Calculated properties

GGA-PBEsol predicts that BaNRu (P42/mmc) has a density of states within about 0.2 eV of the Fermi level of 0.487 states/eV per atom, a shear modulus (Hill average) of 46.74 GPa, a Young's modulus (Hill average) of 122.0 GPa, an elastic constant C11 of 313.3 GPa, an elastic constant C12 of 27.96 GPa and an elastic constant C13 of 52.87 GPa.
HSE gives AuAg2 (C2/m) (-2.25% biaxial strain in the (001) plane) a calculated band gap of 0.00 eV.